decomposition of surface-bound CH₃CHNH to surface-bound CH₃CNH and hydrogen adatom on Rh(111) | RPBE//rev-vdW-DF2 | E_TS − E_IS, with the adsorbed reactant as initial state: 0.43 eV | E_TS − E(gas-phase reactant): -0.09 eV
CH₃NCCH₂_ad → CH₃NCCH_ad + H_ad on the (010) facet of ScSi terminated by both Sc and Si (axis lengths c < a < b) | harmonic transition-state theory on RPBE//rev-vdW-DF2 | log10 k_fwd (s⁻¹) at 200 °C: 5.4 | log10 k_fwd (s⁻¹) at 300 °C: 6.8 | log10 k_fwd (s⁻¹) at 400 °C: 7.8 | log10 k_b (s⁻¹ per site, unit coverages) at 300 °C: 4.0 | log10 of the reactive sticking coefficient at 300 °C: 0.0
diffusion of the Sc vacancy in bulk Al3Sc | DFT-r2SCAN (remark: this method missed its lab check) | barrier to migration: 3.88 eV
the reaction Mo(NH2)F* → Mo(NH2)* + F* on Mo/N-terminated β-Mo2N(001) | rev-vdW-DF2 (remark: the program warned about an electronic state) | transition-state Mo–F bond length for the bond being broken: 3.29 Å | ν_imag of the transition state (magnitude, slab frozen): 18 cm^-1 | net atomic Bader charges summed over the adsorbate in the transition state: -0.75 e | E_ZPE(TS) − E_ZPE(IS): -0.02 eV
monoclinic zirconia, N at the O position next to N at the O position, charge +3, at a 3-fold site of O, C1 symmetry | HSE06 at r²SCAN's lattice | N–N bond length at the defect: 1.164 Å
SiH₂N(C(CH₃)(NCH₃))(CH₃) adsorbed on Si-terminated CoSi₂(111) | RPBE//rev-vdW-DF2 (remark: the same calculation in rev-vdW-DF2 missed its lab check) | E_f (vs. CH₄(g), NH₃(g), SiH₄(g), H₂(g)): 4.34 eV
non-crystalline HfO₂ with 6.7 surface OH groups per square nanometer, (cyclopentadienyl)tris(dimethylamido)hafnium adsorbed on a full inhibitor layer of CF3COOH (bound by CF3COOH + OH* → C2O2F3* + H2O; 4.2 per nm²), 1.19 nm² cell, gas at 10 Pa | transition-state theory on r²SCAN+rVV10 (remark: not checked against measurements; one patch of a glass that a learned potential made; with estimated vibrations) | log₁₀ of the equilibrium fractional surface coverage of the undissociated molecule at 250 °C, reactions excluded: -8.8
conversion of adsorbed CHCHCCH₂O and adsorbed oxygen into adsorbed CHCHCCHO and adsorbed OH on Ru(101̄5) | RPBE//rev-vdW-DF2 (remark: not checked against measurements) | reaction energy with each species adsorbed separately: -0.08 eV